Computed values

crystal & case & functional & remark & E$_{ads}$ − E$_{ads}$(clean surface), positive if weaker [eV] \\
\hline
MoO$_2$Br$_2$ adsorbed on H-precovered Mo(321) with 10.8 H atoms per nm² & 1.11 nm² of surface per periodic cell & optB88-vdW//rev-vdW-DF2 & the same calculation in rev-vdW-DF2 missed its lab check on clean surfaces; it may split as it lands; a ligand has nearly left the adsorbed molecule; an adsorbed state may be short-lived & 1.56 \\
PF$_3$ adsorbed on I-precovered Ru(0001) with 2.5 I atoms per nm² & 1.59 nm² of surface per periodic cell & RPBE//rev-vdW-DF2 & the same calculation in rev-vdW-DF2 missed its lab check on clean surfaces; the layer rearranges into a lower form than its reference; the search may have missed a lower arrangement of the layer; the clean surface's cell may differ in width & 0.01 \\